DFT results

[r²SCAN ΔSCF] amorphous multicomponent oxide with In, Ga and Zn cations in a mole ratio of 1:3:2, O atom (neighbours Ga at 1.78 Å (which has 4 O), Ga at 1.83 Å (4 O), Zn at 2.05 Å (4 O); 2.4 Å from the defect) at interstitial H (charge -1; as H on metal; nearest metals Zn at 1.7 Å, Zn at 1.7 Å, Ga at 2.6 Å, Ga at 3.0 Å and Zn at 3.6 Å) (remark: not checked against measurements; a learned potential made the glass; usually not the lowest form at this charge; without the cell's charged background, about 0.2 eV higher per unit of positive charge): ΔEB(O 1s) with respect to the pristine-film O average = 0.31 eV
[PBEsol ΔSCF on r²SCAN geometries] hexagonal lanthanum oxide (#164), Al_La-Zr_La complex, charge +1, atom: O with 1 Al at 1.80 Å, 1 Zr at 2.14 Å and 2 La at 2.47 Å, 1.8 Å from the defect (remark: such values missed their lab check): O 1s core-level shift relative to the same site in the perfect crystal = 0.80 eV, O 1s core-level binding energy shift relative to the average over O sites in the perfect crystal = 0.93 eV
[r²SCAN ΔSCF] Ga2O3 in the amorphous phase, O atom (of a hydroxyl; neighbours Ga at 1.89 Å (which has 4 O), Ga at 2.00 Å (4 O); H at 1.035 Å; 1.03 Å from the defect) at an O vacancy holding two H (charge +2; as one H on metal and a hydroxyl; the missing O was bonded to 3 Ga; nearest metals Ga at 1.8 Å, Ga at 1.8 Å, Ga at 2.3 Å, Ga at 2.9 Å and Ga at 3.3 Å) (remark: a learned potential made the glass; without the cell's charged background, about 0.2 eV higher per unit of positive charge): ΔEB(O 1s) with respect to the pristine-film O average = 0.73 eV
[r²SCAN ΔSCF] wurtzite ZnO (P63mc), Ag on Zn's site next to a vacancy of Zn, charge -1, atom: O with 3 Zn at 1.88 to 1.89 Å, 2.2 Å from the defect (remark: such values missed their lab check): O 1s core-electron binding energy shift (ΔCEBE) relative to the pristine lattice = -1.49 eV, initial-state component of the oxygen 1s XPS chemical shift, referenced to the defect-free host = -1.51 eV, ΔEB(O 1s) due to final-state effects (vs. the pristine host) = 0.02 eV
[PBEsol ΔSCF on r²SCAN geometries] m-hafnium oxide, Ti_Hf-Zr_Hf complex, charge 0, atom: O with 1 Ti at 1.92 Å, 1 Zr at 2.09 Å and 1 Hf at 2.16 Å, 1.9 Å from the defect (remark: such values missed their lab check): O 1s core-level shift relative to the same site in the perfect crystal = -0.05 eV, O 1s core-level binding energy shift relative to the average over O sites in the perfect crystal = -0.28 eV
[PBEsol ΔSCF on r²SCAN geometries] baddeleyite (zirconia), Ga_Zr-Hf_Zr complex, charge -1, atom: O with 1 Zr at 2.02 Å, 1 Hf at 2.04 Å and 1 Ga at 2.05 Å, 2.0 Å from the defect (remark: such values missed their lab check): O 1s core-level shift relative to the same site in the perfect crystal = -0.31 eV, O 1s core-level binding energy shift relative to the average over O sites in the perfect crystal = -0.54 eV
[PBEsol ΔSCF on HSE06 geometries] HfO2/SiO2 on Si0.5Ge0.5(001) strained to Si, O atom (bonded to 2 Si at 1.62 to 1.64 Å with an angle of 150°; 2.0 Å from the defect's centre; at the Si0.5Ge0.5/SiO2 interface at the channel's lower face) at a Si dangling bond (backed by one Ge, one O and one Si) with added F (charge 0; 0.2 Å into the amorphous SiO2 from the Si0.5Ge0.5/SiO2 interface at the channel's lower face) in a stack (remark: atoms' shifts narrowly missed their lab check; one small model of the interface; the alloy is an ordered stand-in): O 1s core-level shift relative to the mean binding energy inside the defect-free amorphous SiO2 on the channel's upper face = -1.08 eV, ΔEIS(O 1s) relative to the mean line in defect-free amorphous SiO2 on the channel's upper face = -0.06 eV, screening contribution to the O 1s CLS vs. the mean line in defect-free amorphous SiO2 on the upper face of the channel = -1.02 eV
[HSE06 ΔSCF on r²SCAN geometries] amorphous Ga-Zn-O with Ga:Zn = 1:1, O atom (neighbours Ga at 1.81 Å (which has 4 O), Zn at 1.87 Å (3 O), Zn at 1.93 Å (4 O); 3.08 Å from the defect) at an O vacancy (charge +2; the missing O was bonded to 3 Ga; nearest metals Ga at 1.8 Å, Ga at 2.2 Å, Ga at 2.5 Å, Zn at 2.9 Å and Zn at 3.8 Å) (remark: not checked against measurements; a learned potential made the glass; includes a lasting rearrangement of the glass; without the cell's charged background, about 0.2 eV higher per unit of positive charge): ΔEB(O 1s) with respect to the pristine-film O average = -0.03 eV
[PBEsol ΔSCF on HSE06 geometries] GeO2 on Ge(001), O atom (bonded to 2 Ge at 1.75 to 1.78 Å with an angle of 135°; 3.6 Å from the defect's centre; 0.8 Å into the amorphous GeO2 from the interface) at a Ge dangling bond (backed by three Ge) (charge -1; 1.3 Å into the Ge from the interface) in a stack (remark: atoms' shifts narrowly missed their lab check; one small model of the interface): defect-induced shift in the O 1s binding energy of the same atom = -0.54 eV, ΔEB^initial(O 1s) vs. the same atom without the defect = -0.48 eV, ΔEB^final(O 1s), screening term only, vs. the same atom without the defect = -0.06 eV
[PBEsol ΔSCF on r²SCAN+rVV10 geometries] bare α-Al2O3 (1-102) substrate, O atom (in C2H3O2; bonded to C, and to Al of the surface; accepting an H bond from O; one of 2 alike) of reacted acetic acid (split into C2H3O2 (on Al) and H (on O)), surface concentration Γ = 0.82 nm⁻² (remark: not checked against measurements; other products may be lower): O 1s core-electron binding energy shift (ΔCEBE) relative to O bound to C in an isolated AcOH molecule = -0.46 eV
[r²SCAN ΔSCF] amorphous multicomponent oxide with In, Ga and Zn cations in a mole ratio of 2:3:1, O atom (of a hydroxyl; neighbours Ga at 1.88 Å (which has 4 O), In at 2.22 Å (5 O); H at 0.978 Å; 0.98 Å from the defect) at interstitial H (charge +1; as a hydroxyl; nearest metals Ga at 2.3 Å, Zn at 2.5 Å, In at 2.6 Å, Ga at 3.0 Å and In at 3.2 Å) (remark: a learned potential made the glass; without the cell's charged background, about 0.2 eV higher per unit of positive charge): ΔEB(O 1s) with respect to the pristine-film O average = 1.75 eV
[HSE06 ΔSCF on r²SCAN geometries] amorphous In-Ga-Zn oxide (In:Ga:Zn = 2:1:3), O atom (neighbours Ga at 1.86 Å (which has 4 O), Zn at 1.98 Å (4 O), Zn at 2.06 Å (4 O), In at 2.25 Å (6 O)), defect-free, quenched sample 6 (remark: not checked against measurements; a learned potential made the glass): ΔEB(O 1s) with respect to the pristine-film O average = 0.59 eV